Ti5Te4 [I4/m], Cu substituting for Ti (12-fold site), 1 in 15 by PBEsol => substitution energy 1.1 eV
Ti-Mn-Fe-Al compound TiMnFeAl [F-43m, no. 216] by r2SCAN (remark: doubtful) => net moment 0.9 μB per atom
lead hafnium ruthenium oxide Pb2HfRuO6 [I4/m, no. 87], (100) face, t_film = 5.6 Å by HSEsol (remark: doubtful: the run may have ended in a false, metastable or unconverged electronic or spin state) => theoretical smallest direct gap 1.827 eV, largest spin moment on one atom 0.028 μB
Ag5Ga4 [I4/mmm], (110) surface, 7.0 Å film by PBEsol => work function 4.5 eV
molybdenum diarsenide [C2/m, no. 12], Ca incorporated on the Mo sublattice, 1 in every 12 substituted by PET-OMat-S (machine-learned potential) => substitution energy 0.5 eV
Hf-Ir-Au compound Hf4IrAu [P4/mmm, no. 123], (110) face, t_film = 9.1 Å by LDA => density of states within about 0.2 eV of the Fermi level 0.806 states/eV per atom
HfSnS2Se2 [C2/m, no. 12], In incorporated on the Sn sublattice (next to 4 S and 2 Se), 1 in every 4 substituted by BEEF-vdW (remark: doubtful: the moment doesn't fit the electron count, so bands are partly filled on this k-mesh) => net spin moment of the cell 0.846 μB, largest spin moment on one atom 0.157 μB
scandium indium aluminum nitride Sc2In3AlN6 [P2/m, no. 10] by HSE06 => theoretical widest gap near the Fermi level 2.054 eV, theoretical gap between filled and empty levels 2.054 eV
Ti2Ni [I4/mcm] by BEEF-vdW => density of states within about 0.2 eV of the Fermi level 1.515 states/eV per atom
ScZr8 [I4/mmm] by r2SCAN => lattice constant a 9.684 Å, lattice constant c 4.489 Å, density 6.111 g/cm³, mean distance to the nearest neighbour 3.194 Å, shortest distance between two atoms 3.191 Å
2H-tantalum(IV) sulfide [P63/mmc, no. 194], Cl incorporated on the S sublattice, 1 in every 16 substituted by HSE06+D3(BJ) (remark: doubtful: the cells may differ in a second way, such as a distortion that only some of them made, so their differences needn't come from the stated change) => substitution energy -0.7 eV
Fe2IrRh6 [C2/m] by r2SCAN => energy of formation 0.0 eV per atom
barium zirconium chromium oxide Ba2ZrCrO6 [Fm-3m, no. 225] by PBEsol => density of states within about 0.4 eV of the Fermi level 0.316 states/eV per atom, spin polarisation near the Fermi level 99.92 %, largest spin moment on one atom 1.694 μB
HoH2O2Cl(010) surface [P21/m, no. 11], t_film = 3.6 Å by PBEsol+SOC => largest spin moment on one atom 3.724 μB
HfVS2Se2 [Cm, no. 8], nanosheet, N = 2 layers by HSEsol => net moment 0.2 μB per atom
SnSi3 [Pm], neutral Sn vacancy (site 1 of 3), 24-atom cell, Si-rich by r2SCAN => defect formation energy 1.4 eV
cesium copper selenide CsCuSe [Cmcm, no. 63], (100) face, t_film = 8.2 Å by PBEsol => surface energy 0.3 J/m²
V4O3F5 [Imm2, no. 44] by SOGGA => largest spin moment on one atom 2.275 μB
Ta4AuC2As(11-20) surface [P-6m2, no. 187], t_film = 6.5 Å by r2SCAN => work function 4.0 eV
LaLu2AlO6 [Pmn21], (110) surface, 9.3 Å film by HSE06 => theoretical smallest direct gap 3.642 eV
La-Zn-In compound La3Zn8In3 [C2/m, no. 12], neutral O interstitial defect, periodic cell with 28 atoms by r2SCAN => density of states within about 0.4 eV of the Fermi level 0.421 states/eV per atom
Hf-Mn-Zn compound Hf6MnZn5 [Immm, no. 71], (001) face, t_film = 13.7 Å by SevenNet-l3i5 (machine-learned potential) => surface energy 1.1 J/m²
Mo-Ru compound MoRu5 [Amm2, no. 38], W incorporated on the Mo sublattice, 1 in every 6 substituted by MACE-MPA-0 (machine-learned potential) => substitution energy 0.0 eV
ZnInGeN3 [P21, no. 4], neutral missing Zn atom, periodic cell with 36 atoms by HSE06 => theoretical gap between filled and empty levels 1.157 eV, net spin moment of the cell 2 μB, largest spin moment on one atom 0.667 μB